Computed values

Crystal	Case	Theory	Remark	Result
monoclinic HfO₂	Be(Hf) defect, net spin 0 μB at charge 0 and 1 μB at charge -1, in a metastable form at charge -1	DD-r²SCAN	it has rearranged away from the named sites; the same atoms are lower as another defect; one charge is never the lowest (negative U)	transition level ε(0/-) measured from the VBM 2.10 eV; transition level ε(0/-) measured down from the CBM 4.48 eV
Cl-terminated Si(111) (one Cl per top Si atom) with 3.5 Cl per nm² additionally adsorbed	removal of one surface atom as SiCl4(g), 1.15 nm² cell	RPBE//r²SCAN+rVV10	not checked against measurements; a rebuilt layer, which a real surface needn't reach; an upper bound	energy required for removal at the least strongly held site found, any ligands being taken from the surface 0.05 eV
a-Si₃N₄ with 4.3 NH₂/nm² and 4.3 NH/nm²	reaction [C2H3O2]* + WF6 → F* + [C2H3O2]WF5 at a full inhibitor layer of acetic acid (bound by AcOH + NH2* → C2H3O2* + NH3; 4.3 per nm²), 1.16 nm² cell	rev-vdW-DF2//r²SCAN+rVV10	not checked against measurements; its edge-sharing tetrahedra may be unusually reactive; one patch of a glass that a learned potential made; the slab has a lower form	reaction energy including product desorption, relative to the separated reactants 0.07 eV
amorphous InGaZnO₄ quenched at 270 K/ps	O atom (bonded to 2 In, 1 Ga and 1 Zn; 2.51 Å from the defect) at interstitial H (charge -1; as a hydroxyl; nearest metals Ga at 2.4 Å, In at 2.6 Å, In at 2.6 Å, Zn at 3.0 Å and Ga at 3.2 Å)	r2SCAN meta-GGA	such values missed their lab check; a learned potential made the glass; it may ionize in a larger cell; metals trap two of the electrons, and in HSE06 such forms are almost never as stable as charge +1; includes a lasting rearrangement of the glass; the sign means little, as η is near 1	electric quadrupole coupling constant C_Q of the O-17 nucleus 3.04 MHz; quadrupolar asymmetry 0.91
vacancy-compensated Tm-doped Pca2₁ Hf₀.₅Zr₀.₅O₂, Tm on 18.8% of cation sites and vacancies on 4.69% of O sites	stress-free, one quasi-random Hf13Zr13Tm6O61 cell	DFT (PBEsol)	not checked against measurements; the polar phase is strongly distorted	orientationally averaged ε∞ 5.07
Ge(100)-(2×1):H with one H bonded to each Ge of every dimer	band of the C-H stretch of CH3 bonded to N (the higher in wavenumber of 2 such; 2 modes per cell) at the reacting site after the step Ge-H* + SiMe3(NMe2) → Ge-NMe2* + SiHMe3, 1.3 nm² cell	r²SCAN+rVV10	the product may have lower forms	intensity-weighted ⟨ν̃_harm⟩ 3008 1/cm; anharmonic frequency (Morse estimate) 2878 1/cm; harmonic frequency ω of the deuterated analog (D for H) 2215 1/cm
w-GaN:B with B at 8.33% of cation sites	(0001) film at +2% biaxial strain, one quasi-random Ga44B4N48 cell, single domain	r2SCAN meta-GGA	not checked against measurements	piezoelectric coefficient e33 0.86 C m⁻²; piezoelectric coefficient e31 -0.15 C m⁻²; piezoelectric coefficient e15 -0.08 C m⁻²; piezoelectric modulus e31,f of a laterally clamped film -0.36 C m⁻²
gas-phase dissociation mmp⁻ → CH3OCH2C(O)CH3 + CH3⁻	parent molecule: 1-methoxy-2-methyl-2-propoxyl radical	ωB97M-V//ωB97X-D3(BJ)	not checked against measurements	dissociation energy D_0 2.11 eV
near-interfacial O_i defect in an a-HfO₂/a-InGaZnO₄ stack	1.4 Å into the amorphous InGaZnO4 from interface 1, bonded to 1 O at charge +2, bonded to 1 Ga + 3 Zn at charge -2	HSE06 hybrid DFT	one site in one model; a metastable level; the glass itself may hold the carrier; includes a wider rearrangement of the stack; the defect moves or rebonds away from this site; not converged with the cell's size; this method missed its lab check; includes rebonding	ΔQ (+2/+1) 20.9 amu^½ Å
clean Ru(0001)	reaction C2H5O* → C2H4O + H* at a full inhibitor layer of ethanol (bound by EtOH → C2H5O* + ½ H2; 5.7 per nm²), 1.57 nm² cell	transition-state theory on r²SCAN+rVV10	this method missed its lab check on layers' densities and losses	log10 k in s⁻¹ for the product desorption step at 250 °C 6.1
Al₂O₃/InP(001) stack (In-terminated substrate)	O atom (bonded to 4 Al at 1.87 to 1.93 Å; 4.4 Å into the amorphous Al2O3 from the interface) in a stack	HSE06 hybrid DFT	one small model of the interface	ground-state IAO charge of O -0.86 e
H-terminated Si₀.₅Ge₀.₅(100)-(2×1) with one H per dimer atom	etch step (*Ge)(*GeH)(*Si)SiF + HF(g) → (*Ge)(*GeH)SiF2 + *SiH (HF breaking the Si-Si back bond), at the Si that starts bonded to F at 1.61, Si at 2.36, Ge at 2.40 and Ge at 2.46 Å, whose 2.36 Å bond breaks, 1.22 nm² cell	transition-state theory on HSE06-D3(BJ)//r²SCAN+rVV10 with a ωB97M-V cluster correction	r2SCAN+rVV10 missed its lab check on barriers; one random arrangement of the alloy	log10 reaction rate (s⁻¹ per free site, from gas, 1 Torr, 25 °C) -19.9; log10 reaction rate (s⁻¹ per free site, from gas, 1 Torr, 250 °C) -10.1; log10 reaction rate (s⁻¹ per free site, from gas, 1 Torr, 600 °C) -4.7; log10 k (k in s⁻¹, reaction from the adsorbed state, 25 °C) -15.5; log10 k (k in s⁻¹, reaction from the adsorbed state, 250 °C) -3.5; log10 k (k in s⁻¹, reaction from the adsorbed state, 600 °C) 2.9